{"compound": "dissociative electron attachment to gas-phase InFCl2 yielding InCl2⁻ + F", "method": "B2GP-PLYP-D3(BJ)//ωB97X-D3(BJ)", "remark": "not checked against measurements", "thermochemical threshold energy at 0 K [eV]": 1.06}